Calculated properties

Task: estimate the DFT-r2SCAN result for the zirconium palladium arsenide ZrPdAs (P-62m).
Answer: magnetisation μ_0M 0.062 T and P(E_F) -1 %

Q: What does DFT-r2SCAN give for the bismuth nickel ruthenium oxide Bi2NiRuO6 (P21/c)?
A: The mean Ni spin magnetic moment including the spin polarization it induces is 1.85 μB and the mean Ru spin magnetic moment including the spin polarization it induces is 1.84 μB.

Task: estimate the DFT-r2SCAN result for the Co-Rh-Ga compound CoRhGa2 (Fm-3m).
Answer: reflectivity at 450 nm 47 %, reflectivity at 550 nm 52 %, reflectivity at 633 nm 58 % and reflectivity at 650 nm 59 %

Task: estimate the r2SCAN+U result for V3O5F (Pc).
Answer: Pugh's ductility index (B/G) 2.07, speed of longitudinal sound waves 8.66 km/s, transverse sound velocity 4.70 km/s, Debye-averaged speed of sound 5.24 km/s, θ_Debye 719 K and κ_min 2.1 W/m·K

Task: estimate the DFT-r2SCAN result for the Mg-Ag-In compound Mg3AgIn (Pm-3m).
Answer: interband ε_2 at 3 eV 5.9 and interband ε_2 at 5 eV 1.2

Q: What does r2SCAN+U give for the iron palladium oxide FePdO4 (I41md)?
A: The volume-specific absorption cross-section σ_abs/V of a small sphere in H₂O (400–700 nm) is 14 μm²/μm³ and the volume-specific absorption cross-section σ_abs/V of a small sphere in H₂O (700–1350 nm) is 8.6 μm²/μm³.

Task: estimate the DFT-r2SCAN result for NbMoZn4 (F-43m).
Answer: D(E_F) 0.43 per eV per atom

Task: estimate the DFT-r2SCAN result for C2GeSTa4 (P-6m2).
Answer: CIELAB lightness L* 80, a* value 3, b* 9 and chroma C* 10

Task: estimate the r2SCAN+U result for the potassium sodium iron oxide K2NaFeO3 (Cmme).
Answer: shear modulus G 27.8 GPa, elastic modulus (E) 72.0 GPa, Poisson ratio (ν) 0.30, crystal density 2.99 g/cm^3, modulus of hydrostatic compression 58.4 GPa and universal elastic anisotropy (A_U) 0.51

Q: What does r2SCAN+rVV10 give for the barium strontium mercury arsenide BaSrHgAs2 (Cmc21)?
A: The effective mass of electrons is 0.15 m_0.

Task: estimate the DFT-r2SCAN result for perovskite KCuF3 (I4/mcm).
Answer: effective mass of electrons 3.20 m_0

Task: estimate the r2SCAN+U result for the chromium vanadium oxide CrVO3 (P1).
Answer: electron effective mass along a direction 4° from [1−10] 3.0 m_0 and electron effective mass along a direction 10° from [110] 3.4 m_0

Task: estimate the DFT-r2SCAN result for the iron silicide Fe6Si (R-3m) (remark: metallic, and in good metals electrons carry most of the heat).
Answer: electronic contribution to the thermal conductivity (WF law, PBEsol, 300 K) 28 W/m·K, Pugh's ductility index (B/G) 2.67, speed of longitudinal sound waves 5.73 km/s, transverse sound velocity 2.87 km/s, Debye-averaged speed of sound 3.21 km/s, θ_Debye 424 K and κ_min 1.3 W/m·K

Task: estimate the DFT-r2SCAN result for the Sc-Zr-Zn compound Sc2ZrZn3 (P-3m1).
Answer: net spin moment 0.00 μ_B/atom

Q: What does DFT-HSE06 give for ordered TlI0.2Br0.8 (I4/mmm)?
A: The calculated energy gap is 2.26 eV.

Task: estimate the DFT-r2SCAN result for the Ta-Rh-Pd compound Ta6RhPd (Pm-3).
Answer: interband ε_2 at 3 eV 16 and interband ε_2 at 5 eV 9.5